First-principles data

Pd on Hf's site in amorphous Hf41Si11N48, mean over sites | r2SCAN meta-GGA (remark: not checked against measurements; a learned potential made the glass; some hops don't start from their lowest state; only 1 site gave a value; sites were chosen for an easy hop of the host's atom) | binding energy to a neighbouring Hf vacancy (positive if they attract): -1.24 eV